Calculated properties

DFT (r2SCAN) run on orthorhombic LaNi₂Al₅ (space group #71), (011) surface plane, La-terminated, with Al beneath finished: work function φ = 2.40 eV